First-principles data

PBEsol run on Ta₃Mo₂Fe (110) surface (P4/mmm), 4.5 Å thick finished: calculated band gap = 0.00 eV
r²SCAN run on MgZn₇O₈ (R3m), substitutional Sn on the Zn site (Sn_{Zn}) (site 4 of 7), 1 out of 21 finished: net spin magnetic moment per cell = 0.000 μB, maximum site-projected spin moment = 0.000 μB
r²SCAN run on Y₂Ni₄CuAs₃ (P4̄m2), neutral Ni monovacancy (V_{Ni}) (site 1 of 3), 30-atom host supercell finished: mean radial displacement of the defect's first coordination shell (positive outward) = -0.024 Å, largest atomic shift in the host crystal = 0.058 Å
PBEsol run on Sc2Pt3Sn (P-3m1) finished: elastic tensor component C33 = 208.7 GPa, elastic tensor component C44 = 15.47 GPa, Hill-averaged Poisson ratio = 0.417, polycrystalline longitudinal sound velocity = 3.850 km s⁻¹, transverse wave speed cT in a polycrystalline solid = 1.452 km s⁻¹, Debye characteristic temperature from elastic data = 189.1 K